DFT results

Task: estimate the r2SCAN+rVV10 result for Pnma NiGe(001) on Fm-3m CaO(100).
Answer: minimum distance across the interface d_min 1.92 Å and interfacial dipole 2.52 eV

Task: estimate the r2SCAN+rVV10 result for PrPt2 (111) on BaMg2Sb2 (0001).
Answer: minimum distance across the interface d_min 2.62 Å and interfacial dipole -1.03 eV

Q: What does r2SCAN+rVV10 give for Pt (100) on SrS (100)?
A: The minimum distance across the interface d_min is 2.34 Å and the interfacial dipole is 2.56 eV.

Task: estimate the r2SCAN+rVV10 result for cubic NbN (100) on MgO (100).
Answer: minimum distance across the interface d_min 2.59 Å and interfacial dipole 0.598 eV

Task: estimate the r2SCAN+rVV10 result for Au (111) on 4H SiC (11-20), fit 2.
Answer: minimum distance across the interface d_min 2.19 Å and interfacial dipole 0.271 eV

Q: What does r2SCAN+rVV10 give for P42/mnm MoO2(101) on P-3m1 MgI2(0001)?
A: The minimum distance across the interface d_min is 3.03 Å and the interfacial dipole is 0.571 eV.

Task: estimate the r2SCAN+rVV10 result for P63/mmc PdTe(10-10) on C2/m Ga2O3(100).
Answer: minimum distance across the interface d_min 3.14 Å and interfacial dipole -0.354 eV

Task: estimate the r2SCAN+rVV10 result for Pt (111) on hexagonal Si3N4 (0001).
Answer: minimum distance across the interface d_min 2.07 Å and interfacial dipole 0.0636 eV

Task: estimate the r2SCAN+rVV10 result for Ti2GaC (10-10) on SnO2 (110).
Answer: minimum distance across the interface d_min 1.89 Å and interfacial dipole -1.96 eV

Task: estimate the r2SCAN+rVV10 result for YZn (111) on SrS (100).
Answer: minimum distance across the interface d_min 2.75 Å and interfacial dipole 0.489 eV

Q: What does r2SCAN+rVV10 give for ScSb (100) on CaSe (100), fit 2?
A: The minimum distance across the interface d_min is 2.90 Å and the interfacial dipole is 0.670 eV.

Q: What does r2SCAN+rVV10 give for Fm-3m ErAs(100) on Fm-3m CaS(100)?
A: The minimum distance across the interface d_min is 2.83 Å and the interfacial dipole is 1.22 eV.

Task: estimate the r2SCAN+rVV10 result for CaS (100) on SrBi2Ta2O9 (100).
Answer: minimum distance across the interface d_min 2.27 Å

Q: What does r2SCAN+rVV10 give for tetragonal ZrO2 (001) on LuNbO4 (010)?
A: The minimum distance across the interface d_min is 2.20 Å.

Task: estimate the r2SCAN+rVV10 result for Zr3Te (101) on cubic C (110), fit 2.
Answer: minimum distance across the interface d_min 2.12 Å

Q: What does r2SCAN+rVV10 give for Sc5Si3 (10-10) on BaSnO3 (110)?
A: The minimum distance across the interface d_min is 1.98 Å and the interfacial dipole is -1.36 eV.

Task: estimate the r2SCAN+rVV10 result for LaCu2 (10-11) on hexagonal GaN (10-10).
Answer: minimum distance across the interface d_min 2.30 Å and interfacial dipole -1.74 eV

Q: What does r2SCAN+rVV10 give for Cu (111) on BAs (111)A, fit 2?
A: The minimum distance across the interface d_min is 2.17 Å and the interfacial dipole is 0.912 eV.

Task: estimate the r2SCAN+rVV10 result for PdTe2 (0001) on BaSnO3 (100).
Answer: minimum distance across the interface d_min 2.91 Å and interfacial dipole -0.213 eV

Q: What does r2SCAN+rVV10 give for Ir2P (100) on MgO (100)?
A: The minimum distance across the interface d_min is 2.28 Å and the interfacial dipole is 2.85 eV.

Q: What does r2SCAN+rVV10 give for TiN (100) on Cs2GeF6 (110)?
A: The minimum distance across the interface d_min is 2.24 Å and the interfacial dipole is 0.677 eV.

Task: estimate the r2SCAN+rVV10 result for CoSi (100) on MgO (100).
Answer: minimum distance across the interface d_min 1.80 Å and interfacial dipole 1.69 eV

Task: estimate the r2SCAN+rVV10 result for Im-3m Fe(110) on P3121 GeO2(01-11), fit 2.
Answer: minimum distance across the interface d_min 1.86 Å and interfacial dipole -1.06 eV

Q: What does r2SCAN+rVV10 give for I4/m Ti5Se4(100) on Imma Zn2SnO4(010) [spinel (110)]?
A: The minimum distance across the interface d_min is 1.72 Å and the interfacial dipole is -0.778 eV.

Q: What does r2SCAN+rVV10 give for Fm-3m Au(100) on I4/mmm SnF4(001), fit 2?
A: The minimum distance across the interface d_min is 2.59 Å and the interfacial dipole is -1.75 eV.

Q: What does r2SCAN+rVV10 give for Fm-3m Ag(100) on F-43m BAs(100), fit 4?
A: The minimum distance across the interface d_min is 2.43 Å.

Task: estimate the r2SCAN+rVV10 result for TiAl (110) on BaSnO3 (100).
Answer: minimum distance across the interface d_min 1.96 Å and interfacial dipole 0.560 eV

Task: estimate the r2SCAN+rVV10 result for V2AlC (0001) on LiF (100).
Answer: minimum distance across the interface d_min 2.82 Å and interfacial dipole 1.57 eV

Task: estimate the r2SCAN+rVV10 result for Pt2Si (112) on BeS (110).
Answer: minimum distance across the interface d_min 2.36 Å and interfacial dipole 0.564 eV

Task: estimate the r2SCAN+rVV10 result for P-31c Ti6O(10-10) on P2/c ScNbO4(010).
Answer: minimum distance across the interface d_min 1.97 Å and interfacial dipole -0.818 eV

Task: estimate the r2SCAN+rVV10 result for Cmcm TaB(010) on F-43m BP(100).
Answer: minimum distance across the interface d_min 1.83 Å and interfacial dipole 0.357 eV

Task: estimate the r2SCAN+rVV10 result for Ca3V2O8 (11-2) on cubic C (100).
Answer: minimum distance across the interface d_min 1.38 Å